Simulation summary

* Mo(CO)6 adsorbed on the bare (111) facet of Ir, adsorbed without dissociation, 0.98/nm²: rev-vdW-DF2 (remark: at best metastable, as a reacted form is lower in r2SCAN+rVV10) shortest bond from adsorbate C to surface Ir 1.91 Å